1. Co3PtN (space group P-4m2): r²SCAN (remark: not the ground state) atomic volume 11.0 Å³/atom
2. AuGaSnSe4 (space group I-4): MACE-MPA-0 (machine-learned potential) atomic volume 27.6 Å³/atom